{"compound": "Y2NS", "space_group": "R3m", "method": "r2SCAN", "heat of formation [eV/atom]": -2.07}
{"compound": "Sr-Cu-Zn compound SrCuZn", "space_group": "#129", "method": "HSE06", "remark": "doubtful: it includes the strain energy of another functional's geometry", "heat of formation [eV/atom]": -0.10}
{"compound": "Pd4CuAuSn4", "space_group": "C2/m", "method": "r2SCAN+SOC", "remark": "doubtful: it includes the strain energy of another functional's geometry", "heat of formation [eV/atom]": -0.34}
{"compound": "barium scandium oxide (Ba2Sc2O5)", "space_group": "#123", "method": "MACE-MPA-0+D3(BJ) (machine-learned potential)", "heat of formation [eV/atom]": -3.33}
{"compound": "PbSi4C4Sn", "space_group": "#156", "method": "optB88-vdW", "remark": "doubtful: it includes the strain energy of another functional's geometry", "heat of formation [eV/atom]": 0.22}
{"compound": "Ta2NbC2Si", "space_group": "#107", "method": "rev-vdW-DF2", "remark": "doubtful: it includes the strain energy of another functional's geometry", "heat of formation [eV/atom]": -0.36}
{"compound": "Ta-Al-W compound Ta4AlW5", "space_group": "#123", "method": "r2SCAN+SOC", "heat of formation [eV/atom]": -0.04}
{"compound": "Ba-Pt compound BaPt2", "space_group": "#227", "method": "PET-OMAD-S (machine-learned potential)", "heat of formation [eV/atom]": -0.72}
{"compound": "BeMg3Te2S2", "space_group": "Cm", "method": "r2SCAN", "heat of formation [eV/atom]": -1.12}
{"compound": "Ga2Sb4N3As3", "space_group": "#25", "method": "PET-OMAD-S (machine-learned potential)", "heat of formation [eV/atom]": 0.37}
{"compound": "barium zinc gallium silicide (BaZnGa2Si)", "space_group": "#119", "method": "SevenNet-0 (machine-learned potential)", "heat of formation [eV/atom]": -0.35}
{"compound": "Tl3SCl", "space_group": "#12", "method": "rVV10", "heat of formation [eV/atom]": -0.66}
{"compound": "magnesium potassium zinc fluoride (MgK2ZnF6)", "space_group": "#225", "method": "RPA@r2SCAN", "heat of formation [eV/atom]": -3.19}
{"compound": "nickel zinc silicide (Ni3ZnSi2)", "space_group": "#191", "method": "MACE-MPA-0 (machine-learned potential)", "heat of formation [eV/atom]": -0.39}
{"compound": "zirconium tantalum nitride (Zr3TaN)", "space_group": "#221", "method": "r2SCAN", "heat of formation [eV/atom]": -0.76}
{"compound": "MnV3Se8", "space_group": "P-3m1", "method": "r2SCAN+rVV10", "heat of formation [eV/atom]": -0.81}